First-principles data

| Crystal | System | Method | Remark | Result |
|---|---|---|---|---|
| a-O-Hf (33.3 at.% Hf, balance O) | nitrogen substituting for oxygen, average over sites | r2SCAN | the same calculation in HSE06 failed its lab check; a learned potential made the glass | ε(1+/0) − E<sub>v</sub> 1.20 eV; ε(0/1-) − E<sub>v</sub> 1.17 eV; ε(1+/1-) − E<sub>v</sub> 1.19 eV |
| a-O-In-Ga-Zn (14.3 at.% In, 14.3 at.% Ga and 14.3 at.% Zn, balance O) | iridium substituting for gallium, average over sites | HSE06 | this method failed its lab check; a learned potential made the glass | ε(2+/1+) − E<sub>v</sub> 1.23 eV; E<sub>c</sub> − ε(2+/1+) 1.46 eV; ε(1+/0) − E<sub>v</sub> 2.16 eV; E<sub>c</sub> − ε(1+/0) 0.53 eV |